Simulation summary

rhombohedral aluminum oxide (space group #160), biaxially strained by +0.75% in the (0001) plane; rigid-ion Morse (force field); min. optical phonon freq. at Γ (imag. as negative): 210.9 cm-1
rhombohedral CdNiO₂ (space group #166), biaxially strained by -1.2% in the (0001) plane; LDA (VWN)+U; magnetic moment: 0.00 μB/atom